formula  case  method  remark  result
product complex (PC) for the silylation TaCl5(g) + Si2Cl6(g) → Ta(SiCl3)Cl4(g) + SiCl4(g)  S = 0  r2SCAN-D4//ωB97X-D3(BJ)  not checked against measurements  enthalpy change from the free reactants at 298 K 25.7 kJ/mol
B at the Σ5 symmetric tilt GB in bcc Mo with boundary plane (310) and tilt axis [001]  number of solute atoms per unit GB area = 1.27 nm⁻²  r2SCAN meta-GGA  this method missed its lab check  lowest segregation energy E_seg,min with respect to the most stable solute site in bulk Mo (negative if bound) -3.37 eV
Ru(0001) (clean surface)  reaction AlMe3 → C3H8Al* + H* (by C-H scission; AlMe3 = trimethylaluminium) at a full inhibitor layer of (dimethylamino)trimethylsilane (bound by SiMe3(NMe2) → SiC5H14N* + ½ H2; 1.9 per nm²), 1.57 nm² surface unit cell, gas-phase pressure of 10 Pa  transition-state theory on r2SCAN+rVV10  not checked against measurements; from a constrained structure, not a true saddle; the inhibitors move aside, over an unknown barrier; the top may be a constrained point on the way into the layer; with estimated vibrations  log10 of the net rate per site in s⁻¹ at 150 °C, ignoring competing reactions 0.3; log10 of the net rate per site in s⁻¹ at 250 °C, ignoring competing reactions 0.3; log10 of the net rate per site in s⁻¹ at 350 °C, ignoring competing reactions 0.4
Pca2_1 ZrO2:(Al,Sc) with 3.12% Al and 3.12% Sc on the cation sublattice and 1.56% charge-compensating V_O on the O sublattice  relaxed lattice parameters and positions (zero stress), one Zr30AlScO63 SQS, no configurational averaging  HSE06 hybrid DFT  not checked against measurements  mean high-frequency relative permittivity 4.61
the reaction AlFI2* → AlI2* + F* on Al/Ir-terminated IrAl(110)  -  rev-vdW-DF2  further bonds break past the saddle  dTS(Al-F), breaking bond 3.42 angstrom; absolute value of the transition-state imaginary frequency, frozen slab 15 cm^-1; transition-state net Bader charge of the adsorbate -0.12 e; zero-point energy correction to the forward activation energy -0.01 eV
In2O3 (cubic, Ia-3) with a substitutional Si content of 9.5×10²⁰/cm³ (3.12% of In lattice sites)  periodic array of neutral dopants, site beside 6 O, at the undoped r2SCAN lattice, site symmetry -3  r2SCAN meta-GGA  not checked against measurements; another form is close in energy, and other methods may prefer it  average Si nearest-neighbor distance 1.862 angstrom; distance of Si from the ideal lattice position 0.00 angstrom; average nearest-neighbor distance of the replaced atom in the undoped crystal 2.183 angstrom; mean lattice strain Δa/a on cell relaxation -0.357 %; fractional lattice constant change divided by dopant number density -3.74 Å^3; theoretical change in Eg due only to the lattice strain from the dopants 0.061 eV
reduced-density amorphous InGaZnO4 (ρ = 4.75 g cm⁻³)  O atom (bonded to 3 In and 1 Zn at 2.10 to 2.43 Å), undefected host, quenched structure no. 3  r2SCAN with semicore states  such values missed their lab check; a learned potential made the glass  ¹⁷O quadrupolar coupling constant C_Q 2.95 MHz
first transition state in the aqueous oxidation of the Si-Si bond of SiH(OH)-SiH2 in the ring SiH(OH)(SiH2)4 (a cluster model of amorphous silicon) by peracetic acid  3 further explicit waters, etchant at 1 mol/L, multistep oxidation; at this point: Si-O forms  B3LYP-D4/C-PCM  -  Si–Si(leaving group) distance 2.349 angstrom; unsigned wavenumber of the imaginary mode 51 cm^-1; length of the forming Si–O bond 2.185 angstrom; ∠(forming bond, bond to LG) 81 deg
the gas-phase reaction AlH2(iPr-amd) → AlH2(CH3) + CH3CH(CH3)NC(CH3)NCHCH3  iPr-amd: N,N'-diisopropylacetamidinate  optB88-vdW//PBE0-D3(BJ)  the same calculation in ωB97M-V missed its lab check  reaction enthalpy at 298 K 259.7 kJ/mol
bare W(110)  reaction Hf(NEtMe)4 → Hf(NEtMe)3* + NEtMe* (Hf(NEtMe)4 = tetrakis(ethylmethylamido)hafnium) at a full inhibitor layer of butylphosphonic acid (bound by BuPO3H2 → PC4H10O3* + ½ H2; 5.4 per nm²), 1.48 nm² cell, gas at 10 Pa  transition-state theory on r2SCAN+rVV10  not checked against measurements; a surface atom is drawn up, over an unknown barrier; from a constrained structure, not a true saddle; its electronic state is in doubt; the final products' energy is unknown; the inhibitors move aside, over an unknown barrier; the top may be a constrained point on the way into the layer; with estimated vibrations  log10 of the net rate per site in s⁻¹ at 150 °C, ignoring competing reactions -115.4; log10 of the net rate per site in s⁻¹ at 250 °C, ignoring competing reactions -94.7; log10 of the net rate per site in s⁻¹ at 350 °C, ignoring competing reactions -80.6
amorphous Si3N4 with 4.3 NH2 and 4.3 NH per 100 Å² of surface  reaction [C11H19O2]* + MoCl5 → Cl* + [C11H19O2]MoCl4 at a full inhibitor layer of 2,2,6,6-tetramethyl-3,5-heptanedione (enol) (bound by Hthd + NH2* → C11H19O2* + NH3; 1.7 per nm²), less one molecule per cell,, 1.16 nm² surface unit cell, gas-phase pressure of 10 Pa  transition-state theory on rev-vdW-DF2//r2SCAN+rVV10  not checked against measurements; a higher saddle may lie on the way; from a constrained structure, not a true saddle; its edge-sharing tetrahedra may be unusually reactive; its electronic state is in doubt; one patch of a glass that a learned potential made; the adsorbed precursor is ionized, so this holds only at about one per cell; the reference layer relaxed to a lower form; the slab has a lower form; with estimated vibrations  log10 of the net rate per site in s⁻¹ at 250 °C, ignoring competing reactions -26.0; log10 of the net rate per site in s⁻¹ at 400 °C, ignoring competing reactions -20.7; log10 of the net rate per site in s⁻¹ at 550 °C, ignoring competing reactions -17.3
[Pd(NH3)(OH)(H2O)2]⁺ in aqueous solution  singlet square-planar complex  B3LYP-D4/C-PCM with 12 explicit outer waters  -  mean length of the Pd–ammine bonds 2.024 angstrom; mean Pd–O(hydroxo) distance 1.996 angstrom; mean Pd–O(H2O) bond length 2.091 angstrom; number of solute–H···OH₂ hydrogen bonds to the outer waters 8; number of H-bonds accepted from outer-shell waters 5